Computed values

With LDA + Kubo-Greenwood on PBEsol geometries, we obtain for a random distribution of Ru on the Zr sublattice of ZrN (zirconium mononitride) (No. 225) (concentration 6% on the zirconium sublattice, 2.9 per 100 sites overall, frozen ions, orientationally averaged) a residual electrical resistivity of 35.6 μΩ-cm and a residual electrical resistivity normalized by defect concentration of 12 μΩ cm per % of sites.

With r2SCAN + Kubo-Greenwood on PBEsol geometries, we obtain for a random distribution of W on the Mo sublattice of Mo (molybdenum) (No. 229) (N_defects/N_sites = 25.0/100, static ions, directional average) (remark: the extrapolation to zero broadening is over 20% unsure; spin-orbit coupling, which is left out, would probably raise it) a residual electrical resistivity of 1.1 μΩ-cm and a residual electrical resistivity normalized by defect concentration of 0.044 μΩ cm per % of sites.

With r2SCAN + Kubo-Greenwood on PBEsol geometries, we obtain for a random distribution of Cu on the Si sublattice of NiSi2 (nickel disilicide) (No. 225) (concentration 18% on the silicon sublattice, 12.1 per 100 sites overall, frozen ions, orientationally averaged) (remark: over 15% unsure, as the sampled cells differ) a residual electrical resistivity of 47.6 μΩ-cm and a residual electrical resistivity normalized by defect concentration of 3.9 μΩ cm per % of sites.

Calculations on amorphous Ru35Zr65 (melt-quenched, atoms at rest) with r2SCAN + Kubo-Greenwood on PBEsol geometries (remark: this method missed its lab check on glasses; not fully relaxed; a learned potential made the glass) yield a ρ0 of 152 μΩ-cm.

With r2SCAN + Kubo-Greenwood on PBEsol geometries, we obtain for randomly placed Nb atoms on Al sites in RuAl (Pm-3m) (6.1 per 100 lattice sites, or 12% of the Al sites, atoms at rest, averaged over directions) a residual electrical resistivity of 28.1 μΩ-cm and a residual electrical resistivity normalized by defect concentration of 4.6 μΩ cm per % of sites.

With PBEsol + Kubo-Greenwood, we obtain for a random distribution of Nb on the Al sublattice of NiAl (nickel monoaluminide) (No. 221) (defect site fraction 11.8/100 overall, 24% on Al sites, FM initial guess, static ions, mean over x, y and z, σ = σ_↑ + σ_↓) (remark: spin mixing could raise it) a residual electrical resistivity of 114 μΩ-cm and a residual electrical resistivity normalized by defect concentration of 9.7 μΩ cm per % of sites.

Calculations on a random distribution of Cl on the Al sublattice of Al3Sc (scandium trialuminide) (No. 221) (concentration 16% on the aluminum sublattice, 12.0 per 100 sites overall, frozen ions, orientationally averaged) with LDA + Kubo-Greenwood on PBEsol geometries (remark: many defects may have changed form on relaxing) yield a residual electrical resistivity of 149 μΩ-cm and a residual electrical resistivity normalized by defect concentration of 12 μΩ cm per % of sites.

With r2SCAN + Kubo-Greenwood on PBEsol geometries, we obtain for a random distribution of Si on the Al sublattice of IrAl (No. 221) (concentration 6% on the aluminum sublattice, 2.8 per 100 sites overall, frozen ions, orientationally averaged) (remark: over 15% unsure, as the sampled cells differ; the extrapolation to zero broadening is over 20% unsure; unreliable and perhaps mostly an artifact, as the method gives even the perfect crystal a sizable resistivity) a residual electrical resistivity of 6.0 μΩ-cm and a residual electrical resistivity normalized by defect concentration of 2.1 μΩ cm per % of sites.

With r2SCAN + Kubo-Greenwood on PBEsol geometries, we obtain for a random distribution of Ir on the W sublattice of W (tungsten) (No. 229) (N_defects/N_sites = 12.0/100, static ions, directional average) a residual electrical resistivity of 55.7 μΩ-cm and a residual electrical resistivity normalized by defect concentration of 4.6 μΩ cm per % of sites.

With LDA + Kubo-Greenwood on PBEsol geometries, we obtain for a random distribution of In on the Si sublattice of CoSi2 (cobalt disilicide) (No. 225) (concentration 4% on the silicon sublattice, 2.9 per 100 sites overall, frozen ions, orientationally averaged) a residual electrical resistivity of 10.4 μΩ-cm and a residual electrical resistivity normalized by defect concentration of 3.6 μΩ cm per % of sites.

Calculations on a random distribution of Co on the Si sublattice of Co2Si (dicobalt silicide) (No. 62) (defect site fraction 3.1/100 overall, 9% on Si sites, FM initial guess, static ions, mean over x, y and z, σ = σ_↑ + σ_↓) with LDA + Kubo-Greenwood on PBEsol geometries (remark: may be somewhat high, as the method gives the perfect crystal a resistivity too; spin mixing could raise it; unreliable and perhaps mostly an artifact, as the method gives even the perfect crystal a sizable resistivity; the host has few or slow carriers, so it may be off severalfold; functionals differ widely on it; any ferromagnetism of this host is weak, and may not be real) yield a residual electrical resistivity of 107 μΩ-cm and a residual electrical resistivity normalized by defect concentration of 34 μΩ cm per % of sites.

With r2SCAN + Kubo-Greenwood on PBEsol geometries, we obtain for non-crystalline Ru30Al45N25 (melt-and-quench structure, atoms held fixed) (remark: this method missed its lab check on glasses; the true value may be far higher, owing to localization; its elements have begun to separate, so it may depend on the cell's size; not fully relaxed; a learned potential made the glass) a ρ0 of 463 μΩ-cm.

Calculations on randomly placed Ge atoms on Ta sites in Ta (Im-3m) (3.0 per 100 lattice sites, atoms at rest, averaged over directions) with LDA + Kubo-Greenwood on PBEsol geometries yield a residual electrical resistivity of 17.0 μΩ-cm and a residual electrical resistivity normalized by defect concentration of 5.7 μΩ cm per % of sites.

With PBEsol + Kubo-Greenwood, we obtain for randomly placed Cl atoms on Si sites in TiSi2 (Fddd) (11.9 per 100 lattice sites, or 18% of the Si sites, atoms at rest, averaged over directions) a residual electrical resistivity of 165 μΩ-cm and a residual electrical resistivity normalized by defect concentration of 14 μΩ cm per % of sites.

Calculations on randomly located aluminum vacancy defects (V_Al) in Ni3Al (trinickel aluminide) (No. 221) (defect site fraction 5.8/100 overall, 23% on Al sites, FM initial guess, static ions, mean over x, y and z, σ = σ_↑ + σ_↓) with LDA + Kubo-Greenwood on PBEsol geometries (remark: spin mixing could raise it; spin-orbit coupling, which is left out, would probably raise it; any ferromagnetism of this host is weak, and may not be real) yield a residual electrical resistivity of 27.7 μΩ-cm and a residual electrical resistivity normalized by defect concentration of 4.8 μΩ cm per % of sites.

With PBEsol + Kubo-Greenwood, we obtain for non-crystalline Ni72Al18C10 (MQ model, ferromagnetic initialisation, without lattice vibrations, both spin channels conducting in parallel) (remark: this method missed its lab check on glasses; spin mixing could raise it; some light atoms bonded to each other; a learned potential made the glass) a ρ0 of 94.6 μΩ-cm.